DFT results

Task: estimate the r2SCAN meta-GGA result for Ba3AlO [Pm-3m, cubic].
Answer: ρ_calc 4.61 g cm⁻³, cohesive energy per atom 3.71 eV atom⁻¹ and DOS at the Fermi level 0.69 per eV per atom

Task: estimate the DFT (PBEsol) result for MgTi [Cmme, orthorhombic].
Answer: ρ_calc 3.15 g cm⁻³, energy relative to the most stable decomposition products 38 meV/atom and DOS at the Fermi level 0.55 per eV per atom

Task: estimate the r2SCANh result for Ag8BiZn16Ga7S32 [I-42m, tetragonal].
Answer: ρ_calc 4.51 g cm⁻³ and energy relative to the most stable decomposition products 30 meV/atom

Task: estimate the r2SCAN+rVV10 result for RhAsSe [P213].
Answer: ρ_calc 8.10 g cm⁻³, energy relative to the most stable decomposition products 10 meV/atom and cohesive energy per atom 4.54 eV atom⁻¹
When RhAsSe (pyrite-type derivative) is measured, the density is 8.16 g/cm³ (298 K, X-ray density).

Task: estimate the r2SCAN meta-GGA result for LuPtSi [Pnma, orthorhombic].
Answer: ρ_calc 12.44 g cm⁻³, energy relative to the most stable decomposition products -44 meV/atom, cohesive energy per atom 6.16 eV atom⁻¹ and DOS at the Fermi level 0.35 per eV per atom

Task: estimate the r2SCAN meta-GGA result for TbRuGa3 [Pm-3m, cubic].
Answer: ρ_calc 8.96 g cm⁻³, energy relative to the most stable decomposition products 10 meV/atom and DOS at the Fermi level 0.34 per eV per atom

Q: What does r2SCAN+rVV10 give for MnMo2Te4 [C2/m]?
A: The ρ_calc is 7.41 g cm⁻³, the energy relative to the most stable decomposition products is 118 meV/atom and the cohesive energy per atom is 3.87 eV atom⁻¹.

Task: estimate the r2SCAN+rVV10 result for SiSe (silicon monoselenide) [C2/m, monoclinic].
Answer: ρ_calc 3.39 g cm⁻³, energy relative to the most stable decomposition products 99 meV/atom and cohesive energy per atom 4.04 eV atom⁻¹

Task: estimate the r2SCAN+rVV10 result for V2Ru [I4/mmm, tetragonal].
Answer: ρ_calc 8.58 g cm⁻³, energy relative to the most stable decomposition products -10 meV/atom, cohesive energy per atom 5.89 eV atom⁻¹ and DOS at the Fermi level 0.67 per eV per atom

Q: What does r2SCAN meta-GGA give for ThCu2P2 [P-3m1, trigonal]?
A: The ρ_calc is 7.74 g cm⁻³, the energy relative to the most stable decomposition products is 27 meV/atom and the cohesive energy per atom is 4.98 eV atom⁻¹.

Task: estimate the r2SCAN meta-GGA result for Sc5As4Te [Immm, orthorhombic].
Answer: ρ_calc 5.04 g cm⁻³, energy relative to the most stable decomposition products 31 meV/atom, cohesive energy per atom 4.94 eV atom⁻¹ and DOS at the Fermi level 0.21 per eV per atom

Q: What does r2SCAN meta-GGA give for Lu7Ru2S2 [Imm2, orthorhombic]?
A: The ρ_calc is 10.26 g cm⁻³, the energy relative to the most stable decomposition products is 26 meV/atom, the cohesive energy per atom is 5.42 eV atom⁻¹ and the DOS at the Fermi level is 0.51 per eV per atom.